DFT results

compound & symmetry & system & theory & remark & computed E$_{g}$ [eV] \\
\hline
TiMnFe$_{4}$ & #216 & [001]–[110] shear strain: +2.25% & MS0 & doubtful & 0.00 \\